First-principles data

Al8P5As3 (Amm2), Amm2 order with 54% unlike pairs by GFN1-xTB (tight binding) → energy relative to the Amm2 ordering with 38% unlike pairs -5.591 meV per atom